When a neutral S-on-Pt antisite (site 1 of 5) in Pt5S5Se4Te (space group P3m1) (45-atom cell) is calculated with r²SCAN+D3(BJ), the mean outward shift of the defect site's first shell of neighbours is 0.063 Å and the largest shift of a host atom is 0.104 Å.
We ran r²SCAN on a neutral vacancy on the carbon sublattice (site 1 of 2) in ordered Hf0.5Ti3.5CN (space group Pmm2, orthorhombic) (36-atom cell) and found that its mean outward shift of the defect site's first shell of neighbours is 0.015 Å and its largest shift of a host atom is 0.028 Å.
When a neutral vacancy on the iron sublattice in Zr4FeCo (space group I422, tetragonal) (24-atom cell) is calculated with r²SCAN, the mean outward shift of the defect site's first shell of neighbours is 0.027 Å and the largest shift of a host atom is 0.035 Å.
When a neutral Zr vacancy in ScZr2InN (space group P4/mmm) (30-atom cell) is calculated with r²SCAN, the mean outward shift of the defect site's first shell of neighbours is -0.004 Å and the largest shift of a host atom is 0.163 Å.
We ran r²SCAN on a neutral vacancy on the carbon sublattice (site 1 of 2) in Zr4AlC3 (space group P63/mmc, hexagonal) (48-atom cell) and found that its mean outward shift of the defect site's first shell of neighbours is 0.102 Å and its largest shift of a host atom is 0.103 Å.
When neutral copper on the platinum site in HfPtPdCu (space group I-4m2, tetragonal) (32-atom cell) is calculated with r²SCAN, the mean outward shift of the defect site's first shell of neighbours is -0.025 Å and the largest shift of a host atom is 0.052 Å.
We ran r²SCAN on neutral sulfur on the tellurium site in ordered CdS0.75Te0.25 (space group Pm, monoclinic) (32-atom cell) and found that its mean outward shift of the defect site's first shell of neighbours is -0.224 Å and its largest shift of a host atom is 0.236 Å.
When neutral titanium on the antimony site (next to 10 Ti) in Ti10ZnSb5 (space group C2, monoclinic) (32-atom cell) is calculated with r²SCAN, the mean outward shift of the defect site's first shell of neighbours is -0.086 Å and the largest shift of a host atom is 0.212 Å.
When a neutral vacancy on the barium sublattice in SrSi2-type BaSi2 (48-atom cell) is calculated with r²SCAN, the mean outward shift of the defect site's first shell of neighbours is -0.007 Å and the largest shift of a host atom is 0.114 Å.
We ran rVV10 on a neutral vacancy on the antimony sublattice in ordered BiSbSe0.5Te2.5 (space group C2/m, monoclinic) (40-atom cell) and found that its mean outward shift of the defect site's first shell of neighbours is -0.074 Å and its largest shift of a host atom is 0.296 Å.
We ran r²SCAN on a neutral Al vacancy (12-fold site) in In6Al7 (space group R-3m) (26-atom cell) and found that its mean outward shift of the defect site's first shell of neighbours is -0.051 Å and its largest shift of a host atom is 0.387 Å.
When a neutral Pd vacancy in PdNi2Ge2Si (space group P4mm) (24-atom cell) is calculated with r²SCAN, the mean outward shift of the defect site's first shell of neighbours is -0.030 Å and the largest shift of a host atom is 0.159 Å.
We ran r²SCAN on a neutral vacancy on the oxygen sublattice (next to 1 Fe and 1 Mn) in Sr2MnFeO6 (space group P4/mmm, tetragonal) (40-atom cell) and found that its mean outward shift of the defect site's first shell of neighbours is 0.097 Å and its largest shift of a host atom is 0.150 Å.
When a neutral vacancy on the arsenic sublattice (site 1 of 7) in In4GaAl2As7 (space group Cm, monoclinic) (42-atom cell) is calculated with r²SCAN, the mean outward shift of the defect site's first shell of neighbours is -0.159 Å and the largest shift of a host atom is 0.932 Å.
When a neutral vacancy on the niobium sublattice in ordered Ta0.6Nb0.4N (space group P-6m2, hexagonal) (40-atom cell) is calculated with r²SCAN, the mean outward shift of the defect site's first shell of neighbours is 0.074 Å and the largest shift of a host atom is 0.156 Å.
We ran r²SCAN on neutral magnesium on the platinum site (next to 4 Mg and 8 Pt) in MgPt3 (space group Cmmm, orthorhombic) (32-atom cell) and found that its mean outward shift of the defect site's first shell of neighbours is 0.005 Å and its largest shift of a host atom is 0.099 Å.
When a neutral vacancy on the tin sublattice (site 2 of 2) in TiSn2PtSe8 (space group P3m1, trigonal) (36-atom cell) is calculated with r²SCAN+rVV10, the mean outward shift of the defect site's first shell of neighbours is -0.086 Å and the largest shift of a host atom is 0.298 Å.
We ran PBEsol on a neutral vacancy on the gold sublattice in InAuAs2 (space group C2/m, monoclinic) (36-atom cell) and found that its mean outward shift of the defect site's first shell of neighbours is -0.152 Å and its largest shift of a host atom is 0.207 Å.
When a neutral vacancy on the aluminum sublattice (next to 8 Al, 2 Cu and 2 Ta) in TaCuAl6 (space group P4/mmm, tetragonal) (32-atom cell) is calculated with r²SCAN, the mean outward shift of the defect site's first shell of neighbours is -0.040 Å and the largest shift of a host atom is 0.219 Å.
We ran PBEsol on neutral platinum on the tin site (6-fold site) in Pt2AgSn4 (space group R-3m, rhombohedral) (28-atom cell) and found that its mean outward shift of the defect site's first shell of neighbours is -0.073 Å and its largest shift of a host atom is 0.246 Å.
We ran r²SCAN on a neutral vacancy on the tellurium sublattice (next to 1 Ca, 3 Pb and 2 Sr) in ordered Sr0.5Ca0.5PbTe2 (space group P2/m, monoclinic) (32-atom cell) and found that its mean outward shift of the defect site's first shell of neighbours is -0.105 Å and its largest shift of a host atom is 0.415 Å.
When a neutral vacancy on the lead sublattice in Pb2CdSnSe4 (space group R-3m, rhombohedral) (32-atom cell) is calculated with r²SCAN, the mean outward shift of the defect site's first shell of neighbours is 0.141 Å and the largest shift of a host atom is 0.269 Å.
When neutral indium on the antimony site (next to 4 In) in ordered In0.5Ga0.5P0.5Sb0.5 (space group Pmm2, orthorhombic) (32-atom cell) is calculated with r²SCAN, the mean outward shift of the defect site's first shell of neighbours is -0.021 Å and the largest shift of a host atom is 0.231 Å.
When a neutral vacancy on the iridium sublattice in Sc3Ir2Sn (space group P4/mmm, tetragonal) (24-atom cell) is calculated with r²SCAN, the mean outward shift of the defect site's first shell of neighbours is -0.004 Å and the largest shift of a host atom is 0.092 Å.
When a neutral Zn vacancy in Sn2ZnO3 (space group Pmn21) (24-atom cell) is calculated with r²SCAN+rVV10, the mean outward shift of the defect site's first shell of neighbours is 0.059 Å and the largest shift of a host atom is 1.311 Å.
When neutral zinc on the mercury site in ordered Mg0.25Hg0.25Zn0.5Te (space group P3m1, trigonal) (32-atom cell) is calculated with r²SCAN, the mean outward shift of the defect site's first shell of neighbours is -0.140 Å and the largest shift of a host atom is 0.170 Å.
When a neutral Sr vacancy (6-fold site) in Sr2Zn2Sb2O (space group P63/mmc) (42-atom cell) is calculated with r²SCAN, the mean outward shift of the defect site's first shell of neighbours is -0.030 Å and the largest shift of a host atom is 0.062 Å.
When neutral titanium on the iridium site in Ti3Ir2Ge3 (space group P-62m, hexagonal) (24-atom cell) is calculated with r²SCAN, the mean outward shift of the defect site's first shell of neighbours is 0.015 Å and the largest shift of a host atom is 0.029 Å.
When a neutral Ti vacancy in TiHf2C2N (space group P3m1) (24-atom cell) is calculated with r²SCAN, the mean outward shift of the defect site's first shell of neighbours is 0.101 Å and the largest shift of a host atom is 0.124 Å.
When neutral aluminum on the gallium site (next to 4 Sb) in ordered Ga0.8Al0.2As0.4Sb0.6 (space group Cm, monoclinic) (30-atom cell) is calculated with r²SCAN, the mean outward shift of the defect site's first shell of neighbours is 0.013 Å and the largest shift of a host atom is 0.014 Å.
When a neutral vacancy on the sulfur sublattice in HfGaS (space group P4/nmm, tetragonal) (48-atom cell) is calculated with r²SCAN, the mean outward shift of the defect site's first shell of neighbours is 0.033 Å and the largest shift of a host atom is 0.064 Å.
We ran r²SCAN+D3(BJ) on a neutral Nb vacancy in NbW3S6Se2 (space group P3m1) (48-atom cell) and found that its mean outward shift of the defect site's first shell of neighbours is 0.040 Å and its largest shift of a host atom is 0.067 Å.